Task: estimate the r2SCAN result for LaO13Pb4Sb3 (R3m).
Answer: electrons per atom (filled shells, Pb 6s) 1.8, band centre from the valence band top (filled shells, Pb 6s) -5.43 eV, electrons per atom (filled shells, Pb 6p) 1.0, band centre from the valence band top (filled shells, Pb 6p) -2.81 eV, electrons per atom (filled shells, La 5d) 1.1 and band centre from the valence band top (filled shells, La 5d) -3.06 eV

Q: What does r2SCAN give for Cu2Mo3Se4 (P-1)?
A: The electrons per atom (filled shells, Cu 3d) is 9.7, the band centre from the Fermi level (filled shells, Cu 3d) is -2.24 eV, the electrons per atom (filled shells, Mo 4d) is 5.2, the band centre from the Fermi level (filled shells, Mo 4d) is -2.33 eV, the electrons per atom (filled shells, Se 4p) is 4.5 and the band centre from the Fermi level (filled shells, Se 4p) is -3.46 eV.

Q: What does r²SCAN+rVV10 give for C6H4Cl2N2NiO (P2/c)?
A: The electrons per atom (filled shells, Ni 3d) is 8.3, the band centre from the valence band top (filled shells, Ni 3d) is -1.90 eV, the electrons per atom (filled shells, C 2p) is 2.7, the band centre from the valence band top (filled shells, C 2p) is -5.19 eV, the electrons per atom (filled shells, O 2p) is 3.7 and the band centre from the valence band top (filled shells, O 2p) is -6.58 eV.

Q: What does r²SCAN+U give for Mn2O7Yb2 pyrochlore?
A: The electrons per atom (filled shells, Yb 5d) is 1.1, the band centre from the valence band top (filled shells, Yb 5d) is -3.54 eV, the electrons per atom (filled shells, Yb 4f) is 13.1, the band centre from the valence band top (filled shells, Yb 4f) is -1.40 eV, the electrons per atom (filled shells, Mn 3d) is 4.8 and the band centre from the valence band top (filled shells, Mn 3d) is -4.07 eV.